Calculated properties

ScInN2 (P4/mmm), +2.4% shear strain between [001] and [110]
functional: DFT (PBEsol)
incompressibility: 195 GPa

Au2InSn (P-6m2)
functional: DFT (PBEsol)
remark: doubtful; without LO-TO splitting
ω<sub>max</sub>(Γ): 158 cm⁻¹